{"formula": "Sc2GaAs", "sg": "#63", "xc": "r²SCAN", "unscreened free-electron (Drude) plasma energy [eV]": 2.84, "smallest principal value of unscreened ħω_p [eV]": 1.49, "lowest plasmon energy ħω_pl [eV]": 16.03, "solar energy absorption of an opaque layer [%]": 54, "luminous transmittance T_lum for a 10 nm thin film [%]": 27, "hyperbolic window width [eV]": 0.26}
{"formula": "TiMnSi2", "sg": "#71", "xc": "r²SCAN", "magnetic moment [Bohr magnetons per atom]": 0.00}
{"formula": "Cu3ZnF8", "sg": "#1", "xc": "r²SCAN", "theoretical bandgap energy [eV]": 1.08}
{"formula": "half-Heusler TiIrSb", "xc": "r²SCAN", "band-gap shift per unit pressure [meV/GPa]": 3.6, "theoretical volume deformation potential of the band gap aV [eV]": -0.61, "theoretical V(∂Eg^dir/∂V) [eV]": -1.85, "bulk modulus [GPa]": 172}
{"formula": "Sr2CaSnTe4", "sg": "#10", "xc": "r2SCAN+rVV10", "E above hull [meV/atom]": 35, "energy of cohesion [eV per atom]": 3.99, "ρ [g/cm³]": 5.05, "ΔEf with SOC [eV per atom]": -1.527}
{"formula": "LaRhIrSi2", "sg": "#119", "xc": "r²SCAN", "zz component of the Si electric-field-gradient tensor in its principal axis system [×10²¹ V/m²]": 1.91, "silicon electric field gradient (EFG) asymmetry parameter": 0.29}
{"formula": "Sn6As2Te3S", "sg": "C2/m", "xc": "r2SCAN+rVV10", "n(Sn 5s) per atom summed over filled states": 1.8, "DOS-weighted average of E − EF over occupied Sn 5s states [eV]": -6.31, "n(Sn 5p) per atom summed over filled states": 2.0, "n(As 4s) per atom summed over filled states": 1.7, "DOS-weighted average of E − EF over occupied As 4s states [eV]": -10.77, "n(As 4p) per atom summed over filled states": 3.6}
{"formula": "BaSrZn2O2Se2", "sg": "#156", "xc": "r²SCAN", "ab-plane effective electron mass [mₑ]": 0.18, "conduction-band effective mass along c [mₑ]": 0.53}
{"formula": "Ca2PtAg", "sg": "#225", "xc": "r²SCAN", "average volume per atom [A^3/atom]": 22.5}
{"formula": "C22H16CoN14S2", "sg": "P-1", "xc": "r2SCAN+rVV10", "n(Co 3d) per atom summed over filled states": 7.2, "cobalt 3d band centre (filled states only, valence band top at zero) [eV]": -1.96, "n(C 2p) per atom summed over filled states": 2.4, "carbon 2p band centre (filled states only, valence band top at zero) [eV]": -5.99, "n(N 2p) per atom summed over filled states": 3.1, "nitrogen 2p band centre (filled states only, valence band top at zero) [eV]": -5.19}
{"formula": "Mg5Zr", "sg": "#2", "xc": "r²SCAN", "Fermi-level density of states [per eV per atom]": 0.60}
{"formula": "Mg2SiS4", "sg": "I-42m", "xc": "r²SCAN", "ΔEf [eV per atom]": -1.27}